Simulation summary

## hexagonal NbWS₄ (P6̄m2), -1% (0001) biaxial strain
GGA-PBE results
mean density of states in a window of roughly ±0.2 eV centred on EF: 0.405 states/eV per atom

## Ba2TiRuO6 (Amm2)
PBEsol+U results
remark: doubtful
mean density of states in a window of roughly ±0.2 eV centred on EF: 0.394 states/eV per atom
spin polarization near the Fermi level: 7.71 %
maximum site-projected spin moment: 0.176 Bohr magnetons

## cubic HgSr₃ (Fm3̄m), at the lattice parameters of Sr₃In
PW91 results
mean density of states in a window of roughly ±0.2 eV centred on EF: 0.906 states/eV per atom
average Fermi velocity: 3.099 10⁵ m/s

## tetragonal TlPt₅Si (P4/mmm), +1.5% (001) biaxial strain
GGA-PBE results
mean density of states in a window of roughly ±0.2 eV centred on EF: 0.521 states/eV per atom

## hcp Ca (P63/mmc)
GGA-PBEsol results
mean density of states in a window of roughly ±0.2 eV centred on EF: 1.182 states/eV per atom
average Fermi velocity: 3.277 10⁵ m/s
ΔE relative to I4/mmm: -16.10 meV atom⁻¹

## rock-salt TiN
RPBE results
mean density of states in a window of roughly ±0.2 eV centred on EF: 0.425 states/eV per atom
average Fermi velocity: 7.026 10⁵ m/s

## orthorhombic Nb₂Ru₂ZrN₅ (Imm2), under 15 GPa
r²SCAN results
mean density of states in a window of roughly ±0.2 eV centred on EF: 0.424 states/eV per atom

## cubic CoMo₂ (Fm3̄m), under 3 GPa
LDA (VWN) results
mean density of states in a window of roughly ±0.2 eV centred on EF: 1.226 states/eV per atom
average Fermi velocity: 3.498 10⁵ m/s

## Na4AgAlSn2 (C2/m), +2% uniaxial strain along [001], other dimensions held
GGA-PBEsol results
remark: doubtful
mean density of states in a window of roughly ±0.2 eV centred on EF: 0.151 states/eV per atom

## hexagonal Pt₃Ru₅ (P6̄m2), +1.6% (0001) biaxial strain
SCAN results
mean density of states in a window of roughly ±0.2 eV centred on EF: 1.099 states/eV per atom

## L12 LaPd3 (Pm-3m)
GGA-PBEsol results
remark: doubtful
mean density of states in a window of roughly ±0.2 eV centred on EF: 0.240 states/eV per atom
average Fermi velocity: 7.320 10⁵ m/s

## tetragonal VGe₂ (I4/mmm), under 3 GPa
PW91 results
mean density of states in a window of roughly ±0.2 eV centred on EF: 0.445 states/eV per atom
average Fermi velocity: 4.702 10⁵ m/s

## tetragonal Cu₂NF (P4̄m2), under 5 GPa
DFT-LDA results
mean density of states in a window of roughly ±0.2 eV centred on EF: 0.296 states/eV per atom
average Fermi velocity: 3.784 10⁵ m/s

## monoclinic Al₃In₃Ag₂Co₂ (Pm), biaxially strained by -4.5% in the (001) plane, cell otherwise fixed
GGA-PBEsol results
remark: doubtful
mean density of states in a window of roughly ±0.2 eV centred on EF: 0.302 states/eV per atom
total energy per atom referenced to zero strain: 62.38 meV atom⁻¹

## hexagonal WNbSe₄ (P6̄m2), biaxially strained by -3.6% in the (0001) plane, cell otherwise fixed
r²SCAN results
mean density of states in a window of roughly ±0.2 eV centred on EF: 0.460 states/eV per atom

## tetragonal Sn₂AuCu₂In (I4mm)
GGA-PBEsol results
mean density of states in a window of roughly ±0.2 eV centred on EF: 0.378 states/eV per atom